Simulation summary

DFT-PBEsol predicts that a film, in (010) orientation, of Au1 Hf1 N1 (roughly 10 angstroms thick, using the ordered phase's crystallographic axes) has a DOS near E_F (about ±0.2 eV) of 0.313 states/eV per atom. r²SCAN+rVV10 predicts that Cr substituting for Si (Cr_Si) in wurtzite-derived beryllium silicon nitride (site fraction 1/8) (remark: doubtful: it includes the strain energy of another functional's geometry) has a substitution energy E_sub of 3.04 eV.